WCrN2 (P3m1) | DFT-PBEsol | density of states within about 0.2 eV of the Fermi level: 0.473 states/eV per atom | spin polarisation near the Fermi level: 40.99 %
ordered ZnS0.6Se0.4 (#160) | Stillinger-Weber (force field) | volume: 21.1 Å³ per atom
ZrSSe (#12), under uniaxial strain of -0.75% in the [010] direction | PET-OMat-S+D3(BJ) (machine-learned potential) | energy relative to the unstrained cell: 0.470 meV/atom | uniaxial stress, positive in tension: -0.851 GPa
YGa3Al2N6 (#156) | PET-MAD-S 1.6 (machine-learned potential) | lowest optical phonon at the zone centre (negative if imaginary): 30.43 cm⁻¹
W2ZrS6 (#156), (0001) biaxial strain, ε = -1% | DFT (LDA) | calculated band gap: 0.00 eV
TiRuIr2Si8 (#10), at 4 GPa | SCAN | density of states within about 0.4 eV of the Fermi level: 0.335 states/eV per atom
Sc2InN3 (#139), under uniaxial strain of -0.75% in the [110] direction | MACE-MPA-0+D3(BJ) (machine-learned potential) | energy relative to the unstrained cell: 0.620 meV/atom | uniaxial stress, positive in tension: -2.290 GPa
TiCr3N4 (Pm-3m) | WC (remark: not the ground state) | density of states within about 0.2 eV of the Fermi level: 0.736 states/eV per atom | spin polarisation near the Fermi level: 50.67 % | largest spin moment on one atom: 2.215 μB